DFT results

| Crystal | Symmetry | Method | Average volume per atom [Å³ per atom] |
|---|---|---|---|
| Ce₇Ni₃ | P6₃mc | RPBE | 25.0 |